* CoPdSn4 (P4/mmm): HSE03 density of states within about 0.2 eV of the Fermi level 0.356 states/eV per atom
* ordered Hg0.5Zn0.5Te (I-42d, no. 122), at 1.5 GPa: HISS volume 30.4 Å³/atom
* Zr3Ir6Fe2Co (C2/m): LDA (VWN) (remark: doubtful: it includes the strain energy of another functional's geometry) energy of mixing from ZrIr2Co and ZrIr2Fe in the P4/mmm structure 0.055 meV/atom
* YTi2InC (P4/mmm, no. 123): GGA-PBEsol formation energy -0.49 eV/atom
* ZrNb2N3 (P-6m2, no. 187): BLYP density of states within about 0.4 eV of the Fermi level 0.333 states/eV per atom
* LaNi2Sn (R-3m): r²SCAN density 7.710 g/cm³, mean distance to the nearest neighbour 2.634 Å, lattice constant a 4.393 Å, lattice constant c 14.49 Å, mean distance from the Sn site to its 6 nearest neighbours 2.569 Å
* Ta3Ni (Pm-3n, no. 223): SevenNet-l3i5 (machine-learned potential) formation energy -0.02 eV/atom
* Sr2OTe (P4/nmm, no. 129): PBEsol+D3 calculated smallest direct gap 1.857 eV